{"compound": "clean (10-10) surface of GaN", "system": "Ta atom (bonded to 5 Cl, and to 2 N of the surface) of intact adsorbed TaCl5, adsorption density 1.01 nm⁻²", "method": "r²SCAN+rVV10", "remark": "partly dissociated, with a bond stretched by over 18%", "minimum Ta–Cl bond length [angstrom]": 2.34, "largest bond length d(Ta–Cl) [angstrom]": 2.69, "interatomic distance of the Ta-N bond (adsorbate to substrate) [angstrom]": 2.05, "perpendicular height above the outermost heavy atom of the adsorbate-free substrate [angstrom]": 1.6}